First-principles data

monoclinic hafnium(IV) oxide, N–Al defect pair (NO–AlHf), charge +3, at a 3-fold site of O, C1 symmetry, local vibrational mode: the highest of 2, mainly a stretch of O-N by DFT (r2SCAN) (remark: its lab check passed, but had no case like this) → harmonic wavenumber 1252 1/cm, harmonic wavenumber after ¹⁴N → ¹⁵N isotopic substitution at the defect N atom 1228 1/cm, harmonic vibrational frequency with ¹⁸O substituted for ¹⁶O at an O site 1.30 Å from the defect N atom 1226 1/cm
hydroxylated (0001)-oriented wurtzite ZnO surface with 5.6 × 10¹⁴ bridging OH/cm², band of the symmetric C-H stretch of CH3 bonded to Si (3 modes per cell) at the reacting site after the step O-H* + SiMe3(NMe2) → O-SiMe3* + HNMe2, A$_{cell}$ = 1.1 nm² by r²SCAN+rVV10 (remark: such values missed their lab check in r2SCAN+rVV10; the slab has an unscreened polarization field; the product may have lower forms) → intensity-weighted band center in the harmonic approximation 2994 1/cm, anharmonicity-corrected wavenumber (Morse model) 2865 1/cm, harmonic wavenumber after deuteration (H → D) 2151 1/cm
bare AlN(10-10), band of the symmetric C-H stretch of CH3 bonded to N (2 modes per cell) at the reacting site after the step SiMe3(NMe2) → SiMe3* + NMe2*, A$_{cell}$ = 0.9 nm² by rev-vdW-DF2 (remark: the product may have lower forms) → intensity-weighted band center in the harmonic approximation 2816 1/cm
2H-moly disulfide, H–Nb defect pair (H$_{\mathrm{i}}$–Nb$_{\mathrm{Mo}}$), 2H polytype, at the measured lattice, charge 0, Cs symmetry, local vibrational mode: the highest of 3, mainly a stretch of S-H by DFT-PBEsol (remark: the structure may be metastable in r2SCAN) → harmonic wavenumber 2304 1/cm